Task: estimate the transition-state theory on ωB97M-V//r2SCAN+rVV10 result for the reaction [C4H9O3P]H* + RuCp2 → [C4H9O3P]Ru(C5H5)* + CpH (RuCp2 = bis(cyclopentadienyl)ruthenium) at a full inhibitor layer of butylphosphonic acid (bound by BuPO3H2 + OH* → PC4H10O3* + H2O; 0.7 per nm²) on methyl-functionalized amorphous SiO$_2$ (model of SiOCH) with 2.8 Si-CH$_3$/nm² and 1.4 OH/nm² (A = 1.45 nm², P = 10 Pa) (remark: not checked against measurements; one patch of a glass that a learned potential made; the slab may have a lower form; with estimated vibrations).
Answer: base-10 logarithm of the per-site net rate in s⁻¹ at 150 °C, assuming no competing reactions -21.9, base-10 logarithm of the per-site net rate in s⁻¹ at 250 °C, assuming no competing reactions -17.8 and base-10 logarithm of the per-site net rate in s⁻¹ at 350 °C, assuming no competing reactions -15.0

Task: estimate the transition-state theory on rev-vdW-DF2//r2SCAN+rVV10 result for the reaction O-[C4H12NSi]* + Ru(EtCp)2 → O-Ru(EtCp)* + [C4H12NSi]EtCp (Ru(EtCp)2 = bis(ethylcyclopentadienyl)ruthenium) at a full inhibitor layer of bis(dimethylamino)dimethylsilane (bound by SiMe2(NMe2)2 + H* → SiC4H12N* + C2H7N; 2.0 per nm²) on β-Si3N4(0001) with 6.0 OH and 6.0 NH per nm² (1.50 nm² cell, gas at 10 Pa) (remark: not checked against measurements; from a constrained structure, not a true saddle; the final products' energy is unknown; the slab has a lower form; with estimated vibrations).
Answer: base-10 logarithm of the per-site net rate in s⁻¹ at 150 °C, assuming no competing reactions -94.2, base-10 logarithm of the per-site net rate in s⁻¹ at 250 °C, assuming no competing reactions -76.5 and base-10 logarithm of the per-site net rate in s⁻¹ at 350 °C, assuming no competing reactions -64.4